With DFT-r2SCAN, we obtain for Ba<sub>2</sub>Zn<sub>3</sub>GaAl<sub>4</sub> [P-4m2] a 4p orbital population per Ga atom (occupied states) of 2.6, an occupied Ga 4p band center relative to the Fermi level of -2.91 eV, a 3p orbital population per Al atom (occupied states) of 2.8 and an occupied Al 3p band center relative to the Fermi level of -2.38 eV.
Calculations on Nb<sub>3</sub>Cu<sub>3</sub>C [Fd-3m] with DFT-r2SCAN yield a volume per atom of 13.7 A^3/atom.